Simulation summary

- TiPt3Si6 (space group P3m1), (11-20) surface, 7.6 Å film: DFT-PBEsol density of states within about 0.2 eV of the Fermi energy 0.473 states/eV per atom
- strontium gallium silicide (SrGa2Si2) (space group P-3m1), (11-20) facet, thickness t = 4.2 Å: DFT (LDA) ionization energy 3.82 eV
- magnesium manganese germanide (MgMnGe) (space group P4/nmm), (100) facet, thickness t = 9.6 Å: optB86b-vdW (remark: doubtful: it includes the strain energy of another functional's geometry) surface energy σ 1.57 J/m^2
- Ba2CrO3F (space group P4/nmm), (100) surface, 5.9 Å film: PET-OMat-S (machine-learned potential) surface energy σ 0.83 J/m^2
- PtCu4, (001) film, about 7 Å thick, with Co for the outermost Cu: HSEsol calculated band gap 0.00 eV
- ordered Ge0.375Si0.625 (space group P-4m2), neutral H interstitial (H_i), 32-atom host supercell: rev-vdW-DF2 (remark: doubtful) net magnetic moment of the simulation cell (spin only) 0.255 μ_B, largest atomic spin magnetic moment 0.037 μ_B
- intermetallic Mg3Au (space group P31m), Ag-for-Au substitution (Ag_Au), substituted fraction x = 1/18: optB88-vdW (remark: doubtful: it includes the strain energy of another functional's geometry) energy of substitution 1.14 eV
- intermetallic TaIr2 (space group Pnma), Ti-for-Ta substitution (Ti_Ta), substituted fraction x = 1/8: OFR2 (remark: doubtful: it includes the strain energy of another functional's geometry) energy of substitution -0.48 eV
- Heusler ScPd2Sn: DFT-r2SCAN density of states within about 0.2 eV of the Fermi energy 0.450 states/eV per atom, ⟨vF⟩ 5.301 10⁵ m/s
- Hf2ZrC2 (space group R-3m), B substituting for C, 1 in 14: DFT-r2SCAN density of states within about 0.4 eV of the Fermi energy 0.461 states/eV per atom
- Pb2SnSTeSe (space group Cm): DFT-PBEsol E_form -0.44 eV atom⁻¹
- rhodium germanide (Rh2Ge), slab model of the (100) surface, ≈11 Å thick, Rh → Au substitution at the outermost Rh sites: DFT-HSE06 WF 4.45 eV
- intermetallic Mg4PdAl (space group I422), (100) facet, thickness t = 10.1 Å: DFT-r2SCAN (remark: doubtful) density of states within about 0.2 eV of the Fermi energy 0.423 states/eV per atom
- chromium arsenide (CrAs2) (space group C2/m): DFT-r2SCAN density of states within about 0.2 eV of the Fermi energy 0.372 states/eV per atom
- MoW5S3Te9 (space group P3), dopants close together: DFT-HSE06 calculated width of the largest electronic gap close to EF 0.426 eV, calculated energy gap between occupied and unoccupied states 0.426 eV
- Bi2MoO6 (space group P42/mnm): DFT-r2SCAN lattice parameter along the a axis 5.029 Å, unit-cell edge length c 10.30 Å